r2SCAN with semicore states gives an O atom (bonded to 2 In and 1 Ga at 1.86 to 2.09 Å) in amorphous InGaZnO4 of low density (4.75 g/cm³) (defect-free, quenched sample 2) (remark: such values missed their lab check; a learned potential made the glass) a quadrupole coupling C_Q of ¹⁷O of 4.33 MHz.